{"formula": "amorphous oxide of In and Zn in the atomic ratio 5:1", "case": "Zn atom (neighbours O at 1.95, 1.96, 2.02 and 2.05 Å; nearest metal Zn at 3.10 Å), defect-free, quenched sample 7", "xc": "DFT-r2SCAN", "remark": "not checked against measurements; a learned potential made the glass", "initial-state Zn 1s core-level binding energy shift relative to the Zn average in the defect-free film [eV]": 0.03}
{"formula": "amorphous In-Ga-Zn-O (In:Ga:Zn = 1:1:2)", "case": "Zn atom (bonded to 4 O; 3.07 Å from the defect) at an O vacancy with one H 3.1 Å away (charge -1; as H on metal; the missing O was bonded to 2 Ga and 1 Zn; the metals nearest to the vacant site are In at 1.8 Å, Zn at 2.1 Å, Ga at 2.7 Å, In at 3.0 Å and Ga at 3.1 Å)", "xc": "DFT-r2SCAN", "remark": "not checked against measurements; a learned potential made the glass; it may ionize in a larger cell; metals trap two of the electrons, and in HSE06 such forms are almost never as stable as charge +1; without the cell's charged background, about 0.2 eV higher per unit of positive charge; with the core hole its sign may differ", "initial-state Zn 1s core-level binding energy shift relative to the Zn average in the defect-free film [eV]": -0.22, "Zn 1s binding energy shift in the initial-state approximation, relative to the same atom without the defect [eV]": -0.14}
{"formula": "amorphous oxide of In and Zn in the atomic ratio 1:3", "case": "Zn atom (neighbours O at 1.86, 1.87 and 1.94 Å; nearest metal Zn at 3.03 Å; 2.13 Å from the defect) at an O vacancy (charge +2; the missing O was bonded to 1 In and 3 Zn; nearest metals Zn at 2.1 Å, Zn at 2.1 Å, In at 2.5 Å, Zn at 2.8 Å and In at 3.3 Å)", "xc": "DFT-r2SCAN", "remark": "not checked against measurements; a learned potential made the glass; without the cell's charged background, about 0.2 eV higher per unit of positive charge; with the core hole its sign may differ", "initial-state Zn 1s core-level binding energy shift relative to the Zn average in the defect-free film [eV]": 1.03, "Zn 1s binding energy shift in the initial-state approximation, relative to the same atom without the defect [eV]": 0.78}
{"formula": "amorphous oxide of In and Zn in the atomic ratio 1:5", "case": "Zn atom (bonded to 4 O; 3.77 Å from the defect) at an O vacancy (charge +2; the missing O was bonded to 1 In and 3 Zn; nearest metals Zn at 1.7 Å, Zn at 1.9 Å, Zn at 2.5 Å, In at 2.7 Å and Zn at 3.3 Å)", "xc": "DFT-r2SCAN", "remark": "not checked against measurements; a learned potential made the glass; includes a lasting rearrangement of the glass; without the cell's charged background, about 0.2 eV higher per unit of positive charge; with the core hole its sign may differ", "initial-state Zn 1s core-level binding energy shift relative to the Zn average in the defect-free film [eV]": 0.33, "Zn 1s binding energy shift in the initial-state approximation, relative to the same atom without the defect [eV]": 0.20}
{"formula": "amorphous In-Ga-Zn-O (In:Ga:Zn = 5:1:6)", "case": "Zn atom (bonded to 5 O; 3.26 Å from the defect) at interstitial H (charge +1; as a hydroxyl; nearest metals In at 2.6 Å, In at 2.6 Å, Zn at 2.7 Å, Zn at 2.7 Å and In at 3.0 Å)", "xc": "DFT-r2SCAN", "remark": "not checked against measurements; a learned potential made the glass; without the cell's charged background, about 0.2 eV higher per unit of positive charge; with the core hole its sign may differ", "initial-state Zn 1s core-level binding energy shift relative to the Zn average in the defect-free film [eV]": -0.09, "Zn 1s binding energy shift in the initial-state approximation, relative to the same atom without the defect [eV]": -0.07}
{"formula": "amorphous In-Ga-Zn oxide (In:Ga:Zn = 1:1:4)", "case": "Zn atom (bonded to 4 O; to 5 O without the defect; 2.56 Å from the defect) at an O vacancy (charge 0; the missing O was bonded to 1 In, 1 Ga and 2 Zn; nearest metals Ga at 1.6 Å, Zn at 1.7 Å, In at 2.1 Å, Zn at 2.6 Å and Ga at 3.3 Å)", "xc": "DFT-r2SCAN", "remark": "not checked against measurements; a learned potential made the glass; with the core hole its sign may differ", "initial-state Zn 1s core-level binding energy shift relative to the Zn average in the defect-free film [eV]": 0.40, "Zn 1s binding energy shift in the initial-state approximation, relative to the same atom without the defect [eV]": 0.24}
{"formula": "amorphous oxide of Ga and Zn in the atomic ratio 1:1", "case": "Zn atom (bonded to 5 O; to 4 O without the defect; 3.54 Å from the defect) at interstitial H (charge -1; as H on metal; nearest metals Ga at 1.6 Å, Zn at 2.1 Å, Ga at 2.9 Å, Zn at 3.0 Å and Zn at 3.3 Å)", "xc": "DFT-r2SCAN", "remark": "not checked against measurements; a learned potential made the glass; usually not the lowest form at this charge; without the cell's charged background, about 0.2 eV higher per unit of positive charge; with the core hole its sign may differ", "initial-state Zn 1s core-level binding energy shift relative to the Zn average in the defect-free film [eV]": -0.75, "Zn 1s binding energy shift in the initial-state approximation, relative to the same atom without the defect [eV]": -0.52}
{"formula": "amorphous In-Ga-Zn-O (In:Ga:Zn = 3:2:1)", "case": "Zn atom (bonded to 4 O and 1 H; to 4 O without the defect; 2.00 Å from the defect) at interstitial H (charge -1; as H on metal; nearest metals In at 1.8 Å, Ga at 2.0 Å, Zn at 2.0 Å, Ga at 2.8 Å and Ga at 3.1 Å)", "xc": "DFT-r2SCAN", "remark": "not checked against measurements; a learned potential made the glass; usually not the lowest form at this charge; without the cell's charged background, about 0.2 eV higher per unit of positive charge; with the core hole its sign may differ", "initial-state Zn 1s core-level binding energy shift relative to the Zn average in the defect-free film [eV]": 0.20, "Zn 1s binding energy shift in the initial-state approximation, relative to the same atom without the defect [eV]": 0.05}